{"compound": "amorphous In-Ga-Zn oxide (In:Ga:Zn = 4:2:3)", "system": "O atom (bonded to 3 In; 3.98 Å from the defect) at interstitial H (charge -1; as H on metal; nearest metals Zn at 1.8 Å, In at 1.9 Å, Zn at 3.0 Å, Zn at 3.1 Å and In at 3.2 Å)", "method": "DFT-r2SCAN", "remark": "such values missed their lab check; a learned potential made the glass; usually not the lowest form at this charge", "oxygen-17 quadrupolar coupling C_Q [MHz]": 5.11, "EFG asymmetry parameter η": 0.76}
{"compound": "substitutional N at the O site with added H near the interface between amorphous Al2O3 and bixbyite In2O3(001)", "system": "7.2 Å past interface 1 into the bixbyite In2O3", "method": "DFT-HSE06", "remark": "one site in one model; includes a wider rearrangement of the stack; the passivant doesn't stay bonded at the defect; not checked against measurements", "dissociation energy for release of a free H atom, defect charge q = +3 in both initial and final states [eV]": 3.72}
{"compound": "wurtzite AlN with Sc on 50% of the cation sites, with the dopants confined to every second basal plane", "system": "stress-free, Al24Sc24N48 cell", "method": "DFT-PBEsol", "remark": "the same calculation in r2SCAN+rVV10 missed its lab check", "high-frequency relative permittivity ε∞ perpendicular to c": 5.95, "high-frequency dielectric constant parallel to the c axis": 5.95}
{"compound": "a-Hf2Si2O5N2", "system": "reaction Hf-O + H2O → Hf-OH + H-O of one molecule with one Hf-O bond, at one 1.96 Å bond picked for a low product, with the attacked Hf bonded to 6 O, and the leaving O to 2 Hf at an angle of 147° to the bond, at the transition state", "method": "r2SCAN+rVV10", "remark": "a learned potential made the glass; other bonds change too; the attacked bond doesn't fully break", "q_Bader(attacked Hf) [e]": 2.64, "net Bader charge on the departing O [e]": -1.26, "q_Bader(O of the molecule) [e]": -1.34, "Bader charge of the transferred hydrogen [e]": 0.61}
{"compound": "a-InGaZnO4 (cooling rate 270 K/ps)", "system": "In atom (neighbours O at 2.06, 2.15, 2.19, 2.20, 2.21 and 2.37 Å; nearest metal Ga at 3.09 Å; 3.48 Å from the defect) at interstitial H (charge 0; as H on metal; nearest metals Zn at 1.7 Å, Ga at 2.4 Å, Zn at 2.5 Å, Ga at 2.8 Å and In at 3.0 Å)", "method": "LAK on r2SCAN geometries", "remark": "a learned potential made the glass; the structure isn't a minimum in HSE06; the isotropic part lacks core polarization; this form is never the stable one in HSE06", "¹¹⁵In isotropic hyperfine coupling constant [MHz]": -50.6, "smallest-magnitude principal value of the ¹¹⁵In hyperfine tensor [MHz]": -49.5, "¹¹⁵In A-tensor principal value (middle by absolute value) [MHz]": -50.8, "largest-magnitude principal value of the ¹¹⁵In hyperfine tensor [MHz]": -51.5}
{"compound": "hydroxylated (010) surface of β-Ga2O3 with terminal and bridging OH densities of 5.8 and 5.8 nm⁻², respectively", "system": "reaction O-H* + ZrCl4 → O-ZrCl3* + HCl (first ligand exchange), 1.37 nm² supercell", "method": "rev-vdW-DF2//r2SCAN+rVV10", "remark": "not checked against measurements; other bonds change too", "energy change on going from the separated reactants to the separated products [eV]": -1.20, "reaction energy from separated reactants to adsorbed products, before desorption [eV]": -1.60, "desorption energy of the gaseous product [eV]": 0.41}
{"compound": "mixed NH2- and H-terminated Si(100)-(2×1), one of each on every dimer, NH2 all on one side of the dimer row", "system": "reaction N-H* + HfCl4 → N-HfCl3* + HCl (first ligand exchange), 1.18 nm² supercell", "method": "RPBE//r2SCAN+rVV10", "remark": "r2SCAN+rVV10 missed its lab check on barriers; a higher saddle may lie on the way", "activation energy from the adsorbed state [eV]": 0.74, "ETS relative to separated reactants [eV]": 0.48, "reverse activation energy from an intermediate [eV]": 0.46, "ΔE‡_overall, largest rise from any state to a subsequent one, desorption step included [eV]": 1.26}
{"compound": "SOCl2 adsorbed on β-Si3N4(0001) with 6.0 NH2 and 6.0 NH per nm²", "system": "coverage 0.67 per nm², intact", "method": "ωB97M-V//r2SCAN+rVV10", "remark": "not checked against measurements", "adsorbate binding energy Eb (more negative = stronger binding) [eV]": -0.78}
{"compound": "dissociation of adsorbed I2 into 2 I adatoms on the Si-terminated TaSi2(10-12) surface", "method": "RPBE//rev-vdW-DF2", "remark": "the saddle is mainly another motion than the bond's breaking", "activation energy from the adsorbed reactant [eV]": 0.15, "TS energy vs. gas-phase reactant [eV]": -0.14}
{"compound": "pristine RuAl (110) facet", "system": "surface Ru atom (bonded to 6 Al and 4 Ru, and to 2 C of the adsorbate; 0.2 Å above the adsorbate-free surface's top heavy atom; one of 2 alike) beside intact adsorbed pyridine, coverage = 1.00/nm2", "method": "r2SCAN+rVV10", "shortest Ru-Al bond distance [angstrom]": 2.57, "largest bond length d(Ru–Al) [angstrom]": 2.73, "Ru-Ru bond length (min) [angstrom]": 2.97, "maximum Ru–Ru bond length [angstrom]": 3.11, "shortest Ru–C bond length to the adsorbate [angstrom]": 2.18, "d_max(Ru–C) to the adsorbate [angstrom]": 2.34}
{"compound": "Al(CH3)I2 adsorbate on Mo(111)", "method": "rev-vdW-DF2", "remark": "this method missed its lab check", "adsorption energy ΔE_ads (exothermic negative) [eV]": -4.04, "ΔEf [Al(s), CH4(g), HI(g), H2(g) reference] [eV]": -5.33}
{"compound": "a-In–Ga–Zn–O with cation ratio In:Ga:Zn = 1:2:1", "system": "Ga atom (with a share of the trapped electrons; neighbours O at 1.88, 1.92 and 2.06 Å; nearest metal Ga at 2.61 Å; 1.63 Å from the defect) at an O vacancy (charge 0; the missing O was bonded to 3 Ga; nearest metals Ga at 1.6 Å, Ga at 1.8 Å, Ga at 2.4 Å, Zn at 2.7 Å and Ga at 3.5 Å)", "method": "LAK ΔSCF on r2SCAN geometries", "remark": "not checked against measurements; a learned potential made the glass", "gallium 2p core-level binding energy minus its mean value in the film without defects [eV]": -0.01}
{"compound": "loss of Br⁻ from SiFBrI on gas-phase electron attachment to leave neutral SiFI", "method": "PBE0-D3(BJ)//ωB97X-D3(BJ)", "remark": "not checked against measurements", "thermodynamic energy threshold E_thr at 0 K [eV]": -0.92}
{"compound": "V_N near the Si3N4/Si(111) interface", "system": "site in the amorphous Si3N4 film, 3.6 Å off interface 2, CN = 3 (Si)", "method": "DFT-HSE06", "remark": "one site in one model; a metastable level; the glass itself may hold the carrier; the carrier is trapped on other atoms nearby; not converged with the cell's size; this method missed its lab check; includes rebonding", "offset ΔQ of the potential energy minima in the configuration coordinate diagram, +3/+2 [amu^½ Å]": 5.1}
{"compound": "atomistic model 4 of SiO2 on the basal planes of 4H-SiC", "system": "C atom (bonded to 4 Si at 1.87 to 1.92 Å; 0.7 Å into the 4H-SiC from the interface at the C face (000-1) of 4H-SiC) in a stack", "method": "PBEsol ΔSCF on HSE06 geometries", "remark": "atoms' shifts narrowly missed their lab check; one small model of the interface", "C 1s binding energy shift relative to the average inside the 4H-SiC [eV]": 0.40, "initial-state contribution to the C 1s core-level shift relative to the mean line inside the 4H-SiC [eV]": 0.23, "final-state contribution to the C 1s core-level shift relative to the mean line inside the 4H-SiC [eV]": 0.17}
{"compound": "interstitial Al atom in Si-rich hydrogenated amorphous silicon nitride (a-SiN:H) containing 13 at.% H", "system": "q = +1, midgap Fermi level, mean over the most stable site in each supercell", "method": "PBEsol on r2SCAN geometries", "remark": "not checked against measurements; the glass is a bond-switching model", "solution energy referenced to bulk Al [eV]": 0.35, "E_sol vs. isolated Al atom [eV]": -3.46}